Simulation summary

When a Ge substitutional on Te in rhombohedral Sb$_{2}$Te$_{3}$ (Wyckoff position 6c, coordinated by 3 Sb at an average distance of 3.00 Å) is calculated with DD-RSH-CAM, the nearest-neighbour distance d$_{NN}$ of Ge (neighbour: Sb), charge -2 is 2.79 angstrom and the off-centre displacement of the Ge atom at charge -2 is 0.30 angstrom.